- V at the Σ11 (332)[1$\bar{1}$0] symmetric tilt grain boundary in bcc Mo, Mo substitutional site, 0.7 Å off the boundary plane, 1 solute/0.93 nm²: r2SCAN (remark: this method missed its lab check) solute segregation energy, referenced to a substitutional site in bulk Mo (negative values favour segregation) 0.13 eV